{"formula": "H interstitial in an amorphous In-Ge mixed oxide (In:Ge = 5:1 by moles of metal)", "case": "155-atom model no. 2", "xc": "r2SCAN + transition-state theory", "remark": "a learned potential made the glass; the activation energy is too high, to judge by measurements on In-Ga-Zn oxides; corrected for the glass's own relaxation", "log10(D [cm²/s]) (q = +1, T = 100 °C)": -19.7, "log10(D [cm²/s]) (q = +1, T = 200 °C)": -15.9, "log10(D [cm²/s]) (q = +1, T = 300 °C)": -13.4, "log10(D [cm²/s]) (q = +1, T = 400 °C)": -11.7}
{"formula": "amorphous indium gallium zinc oxide (In:Ga:Zn = 3:1:2 in atomic ratio) with interstitial hydrogen", "case": "168-atom model no. 2", "xc": "HSE06 (relaxed in HSE06) + transition-state theory with r2SCAN prefactors", "remark": "a learned potential made the glass; the activation energy is too high, to judge by measurements", "log10(D [cm²/s]) (q = +1, T = 100 °C)": -20.3, "log10(D [cm²/s]) (q = +1, T = 200 °C)": -16.4, "log10(D [cm²/s]) (q = +1, T = 300 °C)": -13.8, "log10(D [cm²/s]) (q = +1, T = 400 °C)": -11.9}
{"formula": "amorphous indium gallium zinc oxide (In:Ga:Zn = 4:1:1 in atomic ratio) with interstitial hydrogen", "case": "174-atom model no. 2", "xc": "DD-PBE0 + transition-state theory with r2SCAN prefactors", "remark": "a learned potential made the glass; the activation energy is too high, to judge by measurements", "log10(D [cm²/s]) (q = +1, T = 100 °C)": -17.7, "log10(D [cm²/s]) (q = +1, T = 200 °C)": -14.4, "log10(D [cm²/s]) (q = +1, T = 300 °C)": -12.2}
{"formula": "H_i in amorphous InGaZnO4 with a low mass density of 4.75 g/cm³", "case": "mean over samples", "xc": "HSE06 + transition-state theory with r2SCAN prefactors", "remark": "a learned potential made the glass; the activation energy is too high, to judge by measurements", "base-10 logarithm of the defect diffusivity in cm²/s at 100 °C, Fermi energy at the conduction band edge, with trapping at charge -1": -20.5, "base-10 logarithm of the defect diffusivity in cm²/s at 200 °C, Fermi energy at the conduction band edge, with trapping at charge -1": -16.6, "base-10 logarithm of the defect diffusivity in cm²/s at 300 °C, Fermi energy at the conduction band edge, with trapping at charge -1": -14.0, "base-10 logarithm of the defect diffusivity in cm²/s at 400 °C, Fermi energy at the conduction band edge, with trapping at charge -1": -12.2}